RuCoNdSi2 in I-4m2 | DFT (r2SCAN) | theoretical density 7.34 g/cm3 | energy relative to competing phases 7 meV atom⁻¹ | density of states at the Fermi energy 0.41 per eV per atom